Computed values

Formula  Space group  Case  Method  Average nearest-neighbor distance around B (CN = 2) [Å]
Y₄Ru₂Zn₂BC  Pmma  (2,2) superlattice  r2SCAN  1.945